DFT results

tetragonal Ruddlesden-Popper Hf$_2$Sr$_3$O$_7$ [I4/mmm], +1.6% equibiaxial strain in (001), other strain components zero by GGA-PBE => directional harmonic mean hole mass ⟨1/m$_h$*⟩⁻¹ 1.471 m_0, E(ε) − E(0) 7.633 meV/atom, average in-plane stress (σ$_{xx}$ + σ$_{yy}$)/2 (tensile > 0) 4.850 GPa